Computed values

PBEsol run on Li2ICl (P4/mmm, #123) (remark: doubtful: the cell and its end members may not have kept one structure) finished: E_mix (ref. LiCl and LiI, both Fm-3m) = 79.81 meV atom⁻¹